Computed values

tripotassium sodium disulfate (P-3m1) by r²SCAN => average on-site harmonic force constant for potassium 44 N/m, average on-site harmonic force constant for sodium 55 N/m, average on-site harmonic force constant for sulfur 1244 N/m, average on-site harmonic force constant for oxygen 349 N/m